Simulation summary

We ran ωB97M-V//ωB97X-D3(BJ) on the gas-phase reaction e + PtI2 → PtI + I⁺ + 2e (remark: not checked against measurements; unsure, as CCSD(T) disagrees; includes a large, rough spin-orbit shift) and found that its 0 K thermochemical threshold energy is 12.47 eV.